DFT results

| Formula | Case | Functional | Remark | Ionization energy [eV] |
|---|---|---|---|---|
| WSeTe | 2D form | DFT (LDA) | doubtful | 5.74 |
| BiSbTe2Se | sheet | hybrid DFT (HSE06) | doubtful | 5.94 |
| bismuth selenide | 2D form | DFT (r2SCAN) | - | 6.23 |
| MgAl2H8 | sheet | HSEsol | - | 8.65 |